Calculated properties

Within DFT (PBEsol), the band of the O-H stretch of hydrogen-bonded OH bonded to Si (the higher in wavenumber of 2 such; one mode per cell) at the reacting site after the step Hf-O-H* + AlMe3 → Hf-O-AlMe2* + CH4 (earlier: HfCl4 binds at O-H and loses Cl as HCl, then H2O replaces the grafted group's Cl with OH, releasing HCl (three times)) on α-cristobalite SiO2(101) with 4.9 single silanols per nm² (1.6 nm² cell) (remark: not checked against measurements; the product may have lower forms; rough, from few k-points) is found to have an infrared band strength per cell, summed over the two in-plane axes of 1000 km/mol.